{"formula": "polar orthorhombic (Pca21) Hf0.5Zr0.5O2 with Gd on 12.5% of the cation sites and compensating vacancies on 3.12% of the O sites", "case": "biaxially strained (0%) (111) film, single Hf14Zr14Gd4O62 SQS, coherent polarization reversal, O-crossing path through Pbcm (cation planes traversed)", "xc": "r2SCAN+rVV10", "remark": "4f levels left out", "V‡ per cation site [Å^3]": 34.01, "calculated band-gap energy (at the transition state) [eV]": 3.8}
{"formula": "wurtzite AlN with Ca on 8.33% of the cation sites and Hf on 8.33% of the cation sites", "case": "(0001) film at -2% biaxial strain, one quasi-random Al40Ca4Hf4N48 cell, uniform polarization reversal through the layered hexagonal structure", "xc": "r2SCAN+rVV10", "V‡ per cation site [Å^3]": 20.04, "ratio of lattice constants c/a at the transition state": 1.497, "calculated band-gap energy (at the transition state) [eV]": 2.4}
{"formula": "tetragonal (P42/nmc) ZrO2 with Ba on 3.12% of the cation sites and Mo on 3.12% of the cation sites", "case": "stress-free, one quasi-random Zr30BaMoO64 cell", "xc": "r2SCAN+rVV10", "V per cation [Å^3]": 34.27}
{"formula": "ZB ZnO containing gallium dopants on 4.17% of cation sites and compensating cation vacancies at a site fraction of 2.08%", "case": "σ = 0, single SQS configuration, Zn45Ga2O48", "xc": "r2SCAN+rVV10", "V per cation [Å^3]": 23.34}
{"formula": "wurtzite AlN with Be on 25% of the cation sites and Si on 25% of the cation sites", "case": "stress-free, one quasi-random Al24Be12Si12N48 cell, lowest unconstrained path found for polarization reversal in 48 formula units", "xc": "r2SCAN+rVV10", "V‡ per cation site [Å^3]": 19.19, "ratio of lattice constants c/a at the transition state": 1.630, "calculated band-gap energy (at the transition state) [eV]": 4.1}
{"formula": "germanium-doped o-Hf0.75Zr0.25O2 (Pbcn), dopant content 6.25% of cation sites", "case": "σ = 0, single SQS configuration, Hf23Zr7Ge2O64", "xc": "r2SCAN+rVV10", "V per cation [Å^3]": 35.72}
{"formula": "Pca2₁ HfO2 with Y on 6.25% and P on 6.25% of the cation sites", "case": "σ = 0, Hf28Y2P2O64 SQS (one configuration), lowest path found for P reversal of 32 f.u., no constraint on the path", "xc": "r2SCAN+rVV10", "V‡ per cation site [Å^3]": 33.73, "calculated band-gap energy (at the transition state) [eV]": 4.4}
{"formula": "Pca2₁ HfO2 with Ba on 6.25% and Ta on 12.5% of the cation sites", "case": "zero stress, single Hf26Ta4Ba2O64 SQS, homogeneous polarization switching via the tetragonal phase", "xc": "r2SCAN+rVV10", "remark": "the tetragonal structure is no minimum here, so the path may pass by others", "V‡ per cation site [Å^3]": 34.16, "calculated band-gap energy (at the transition state) [eV]": 3.8}
{"formula": "magnesium-doped wurtzite ZnS (16.7% of cation sites)", "case": "σ = 0, single SQS configuration, Zn40Mg8S48", "xc": "r2SCAN+rVV10", "V per cation [Å^3]": 39.75, "axial ratio": 1.637, "average internal parameter u": 0.3749}
{"formula": "Pca2₁ ZrO2 with Si on 3.12% and Ti on 3.12% of the cation sites", "case": "fully relaxed at zero stress, one Zr30SiTiO64 special quasirandom structure, uniform switching path that exchanges the polar and spacer layers", "xc": "r2SCAN+rVV10", "remark": "the polar phase is strongly distorted", "V‡ per cation site [Å^3]": 33.84, "calculated band-gap energy (at the transition state) [eV]": 3.7}
{"formula": "Gd-doped antipolar orthorhombic Pbca HfO2 with 6.25% Gd on the cation sites and 1.56% charge-compensating O vacancies on the O sites", "case": "epitaxial constraint: polar phase (111), biaxial strain -3%, orientation of lowest energy for this phase, 1 SQS, Hf30Gd2O63", "xc": "r2SCAN+rVV10", "V per cation [Å^3]": 32.27, "mean biaxial stress (tension positive) [GPa]": -13.0}